Compound & Symmetry & Case & Theory & Remark & Result \\
\hline
gas-phase ligand exchange between WOCl$_{4}$ and Zn(C$_{2}$H$_{5}$)$_{2}$ to form WO(C$_{2}$H$_{5}$)Cl$_{3}$ and Zn(C$_{2}$H$_{5}$)Cl & - & - & transition-state theory with Eckart tunneling on ωB97M-V//ωB97X-D3(BJ) (ωB97X-V for some structures) & not checked against measurements; overstated, as the saddle lies below the reactants; another path may be far faster & log10 of the reaction probability per collision (100 °C, high-pressure limit) -3.3; log10 of the reaction probability per collision (200 °C, high-pressure limit) -4.0; log10 of the reaction probability per collision (300 °C, high-pressure limit) -4.3; log10 of the reaction probability per collision (400 °C, high-pressure limit) -4.6 \\
O vacancy with added N near the amorphous HfO$_{2}$/amorphous InGa$_{3}$Zn$_{2}$O$_{8}$ interface & - & 6.3 Å from interface 1 on the amorphous InGa$_{3}$Zn$_{2}$O$_{8}$ side & HISS & one site in one model; not checked against measurements & binding energy (positive if bound) relative to a free N atom (charge +1 before and after) 4.28 eV; binding energy (positive if bound) relative to a free N atom (charge 0 before and after) 3.96 eV; binding energy (positive if bound) relative to a free N atom (Fermi level at the CBM of amorphous InGa3Zn2O8) 5.45 eV \\
monoclinic HfO2 & P21/c & Cu on Hf's site, charge -2, spin 1/2, about C1 symmetry, nucleus: O with 1 Cu at 1.91 Å and 2 Hf at 1.99 to 2.09 Å, 1.91 Å from the atom with the most spin & r2SCAN on HSE06 geometries & in a test radical the isotropic part was over 25% off the all-electron value & isotropic ¹⁷O hyperfine coupling a -46.4 MHz; axial ¹⁷O hyperfine coupling b (A∥ = a + 2b) -12.6 MHz \\
the gas-phase reaction (CH3)3CNH2 → CH3C(CH3)CH3 + NH2 & - & - & a collision-limit estimate on PBE0-D3(BJ) with Lindemann falloff & not checked against measurements & log10 of an upper bound on the rate constant in s⁻¹ (300 °C, in 100 Pa of N2) -11.2 \\
gaseous Mo(C4H6)(CO)3 & - & name: (butadiene)tricarbonylmolybdenum & ωB97X-D3(BJ) & - & Hirshfeld charge on the Mo atom 0.33 e; Hirshfeld charge on the butadiene ligand -0.03 e; least positive Hirshfeld charge on one carbonyl ligand -0.16 e; most positive Hirshfeld charge on one carbonyl ligand -0.07 e \\
Fe + Sr system (two neutral atoms in free space) & - & lowest-energy electronic solution found, head-on encounter, energy as E$_{CM}$ & scalar-relativistic LDA & not checked against measurements & distance of closest approach (at 1000 eV) 0.581 Å; distance of closest approach (at 3000 eV) 0.4028 Å \\
gas-phase dissociation GaMeBr → GaBr + CH3 & - & - & PBE0-D3(BJ)//ωB97X-D3(BJ) & not checked against measurements & bond dissociation energy at 0 K 0.92 eV \\
Ni + La system (two neutral atoms in free space) & - & most stable electronic state found within the spin-unrestricted approach & scalar-relativistic r2SCAN & - & net number of unpaired spins (0.7 Å apart) 3; net number of unpaired spins (0.8 Å apart) 1; net number of unpaired spins (0.9 Å apart) 1; net number of unpaired spins (1 Å apart) 1; net number of unpaired spins (1.1 Å apart) 1; net number of unpaired spins (1.2 Å apart) 1 \\